Computed values

B20 RuGe in P2$_1$3, No. 198; HSE; magnetic moment per atom 0.00 Bohr magnetons per atom
Mg2ScCr3S8 in R-3m; r²SCAN; magnetic moment per atom 0.00 Bohr magnetons per atom
monoclinic In$_2$Te$_2$S in Cc, No. 9; r²SCAN+rVV10; magnetic moment per atom 0.00 Bohr magnetons per atom
A15 trichromium silicide; r²SCAN; magnetic moment per atom 0.00 Bohr magnetons per atom
monoclinic potassium heptafluoroprotactinate(V) in C2/c, No. 15; r²SCAN; magnetic moment per atom 0.00 Bohr magnetons per atom
LiSc3S4 in Cmmm; r²SCAN; magnetic moment per atom 0.00 Bohr magnetons per atom
orthorhombic LaIrIn$_2$ in Cmcm, No. 63; r²SCAN; magnetic moment per atom 0.00 Bohr magnetons per atom
CuNi4Se8 in F-43m; r²SCAN; magnetic moment per atom 0.02 Bohr magnetons per atom
tetragonal gallium phosphate in I$\bar{4}$, No. 82; r²SCAN; magnetic moment per atom 0.00 Bohr magnetons per atom
K2CrO3 in Cmc21; r²SCAN+U (remark: the magnetic order is undecided); magnetic moment per atom 0.33 Bohr magnetons per atom
orthorhombic potassium metavanadate in Pbcm, No. 57; r²SCAN; magnetic moment per atom 0.00 Bohr magnetons per atom
BaCd2O3 in Imm2; r²SCANh; magnetic moment per atom 0.00 Bohr magnetons per atom